Computed values

formula, symmetry, case, theory, remark, ionization potential [eV]
calcium aluminum nitride Ca₃Al₂N₄, C2/c, "(100)-oriented surface, terminated by a half-occupied layer of Ca over CaN, from the bulk band edges", r2SCAN meta-GGA, -, 2.15
strontium lutetium copper selenide SrLuCuSe₃, Cmcm, "(130)-oriented surface, terminated by Cu over SrSe, from the bulk band edges", HSE06 hybrid DFT, -, 4.59
Ba4TiAs4, P-43n, "(100) surface, ending in 2 Ba over 2 As (out of Ba4As2) and Ti, from the bulk band edges", r2SCAN+rVV10, -, 2.53
TiVO3, R3c, "(10-11) surface, ending in half a plane of O over O and Ti, from the bulk band edges", r2SCAN+U, -, 4.89
beta-TeO2, Pbca, "(106) surface, ending in 0.5 O (out of TeO) over Te0.5O0.5 (out of TeO2), half a plane of O, 0.5 O (out of TeO2), 0.5 Te (out of TeO), half a plane of TeO, half a plane of TeO2, half a plane of O, half a plane of O, half a plane of TeO2, half a plane of TeO, Te0.5O (out of TeO), TeO1.5 (out of TeO2), O, half a plane of O, Te0.5O1.5 (out of TeO2), TeO0.5 (out of TeO) and TeO, from the bulk band edges", r2SCAN+rVV10, -, 6.13
LiIO₄, P2₁/c, "(101̄)-oriented surface, terminated by a half-occupied layer of O over a half-occupied layer of O, O, O, I, 2 Li, I, O, O, 2 O, 2 O and O, from the bulk band edges", HSE06 hybrid DFT, -, 10.27
Sc2GeO5, C2/c, "(110) surface, ending in O over 2 O, from the bulk band edges", r2SCAN meta-GGA, -, 7.25
Ba₂Ge₂Te₅, Pna2₁, "(010)-oriented surface, terminated by Te over GeTe, Te and Te, from the bulk band edges", HSE06 hybrid DFT, -, 5.59
ZnNi9O10, P-1, "(110) surface, ending in ZnNi4O5 over Ni5O5, from the bulk band edges", HSE06 hybrid DFT, -, 5.68
barium palladium oxide BaPd₂O₃, I4₁/amd, "(001)-oriented surface, terminated by a half-occupied layer of Pd over BaO₃, from the bulk band edges", r2SCAN meta-GGA, -, 4.12
monoclinic Ag₂CO₃, -, "(111̄)-oriented surface, terminated by AgO over C, from the bulk band edges", HSE06 hybrid DFT, -, 5.98
vacancy-ordered double perovskite Cs₂TeCl₆, -, "(110)-oriented surface, terminated by a half-occupied layer of Cl over Cs₂TeCl₂, from the bulk band edges", HSE06 hybrid DFT, -, 6.97
GeS₂, I4̄2d, "(101)-oriented surface, terminated by a half-occupied layer of S over S and Ge, from the bulk band edges", r2SCAN meta-GGA, -, 6.68
C₁₄H₁₄Cl₂N₄Pb, P2/c, "(001)-oriented surface, terminated by Cl (out of CCl) over H, Pb, C, NH, CCl and H, from the bulk band edges", r2SCAN+rVV10, -, 6.39
bismuth tantalum oxide BiTaO₄, Pnc2, "(010)-oriented surface, terminated by O over O and BiTa, from the bulk band edges", HSE06 hybrid DFT, -, 7.41
magnesium gallium fluoride MgGa₂F₆, C2/c, "(010)-oriented surface, terminated by 2 F over 2 F and Mg, from the bulk band edges", r2SCAN meta-GGA, -, 8.09
Sr₂YCu₂GaO₇, Ima2, "(310)-oriented surface, terminated by Cu over SrO₂, from the bulk band edges", r2SCAN meta-GGA, -, 4.94
SrCrF4, I4/mcm, "(100) surface, ending in 2 F over SrCr, from the bulk band edges", r2SCAN+U, -, 5.49
NdNiB₅O₁₀, P2₁/c, "(101̄)-oriented surface, terminated by O over B (out of BO), a half-occupied layer of O, O (out of BO) and O, from the bulk band edges", r2SCAN+U, 4f levels left out, 7.84
gold indium telluride AuIn₅Te₈, C2, "(001)-oriented surface, terminated by Te over AuIn, from the bulk band edges", r2SCAN+rVV10, -, 5.32
magnesium nickel oxide Mg₇NiO₈, P4/mmm, "(001)-oriented surface, terminated by Mg₂O₂ over MgNiO₂, from the bulk band edges", r2SCAN+U, -, 5.07
calcium bismuth oxide Ca₄Bi₆O₁₃, Amm2, "(120)-oriented surface, terminated by 3 O over Ca, from the bulk band edges", r2SCAN meta-GGA, -, 5.45
β-MoSi₂, -, "(101̄1)-oriented surface, terminated by 2 Si over Si, from the bulk band edges", r2SCAN meta-GGA, -, 4.66
silver platinum fluoride Ag₂PtF₆, R3̄, "(011̄2)-oriented surface, terminated by F over Ag, from the bulk band edges", r2SCAN+rVV10, -, 7.92
strontium bismuth tin sulfide SrBi₂SnS₆, R3, "(101̄1)-oriented surface, terminated by a half-occupied layer of S over Sn, from the bulk band edges", r2SCAN+rVV10, -, 6.07
BaPbSi₂O₆, Cmcm, "(010)-oriented surface, terminated by Ba over 4 O, from the bulk band edges", HSE06 hybrid DFT, -, 5.21
gallium aluminum phosphide GaAl₂P₃, Cc, "(101)-oriented surface, terminated by GaAl₂P₃ over GaAl₂P₃, from the bulk band edges", HSE06 hybrid DFT, -, 6.08
calcium oxide CaO₂, Pna2₁, "(100)-oriented surface, terminated by O over Ca, from the bulk band edges", HSE06 hybrid DFT, -, 5.95
α-FeP₄, -, "(010)-oriented surface, terminated by a half-occupied layer of Fe over 2 P, 2 P and Fe, from the bulk band edges", r2SCAN meta-GGA, -, 5.39
strontium magnesium oxide SrMg₂O₃, Immm, "(011)-oriented surface, terminated by a half-occupied layer of Sr over O, from the bulk band edges", HSE06 hybrid DFT, -, 4.34
titanium vanadium fluoride TiVF₆, Fm3̄m, "(100)-oriented surface, terminated by F over TiVF₄, from the bulk band edges", r2SCAN+U, -, 5.46
SrAs₂O₄, C2, "(100)-oriented surface, terminated by 2 As over 2 O, from the bulk band edges", HSE06 hybrid DFT, -, 6.62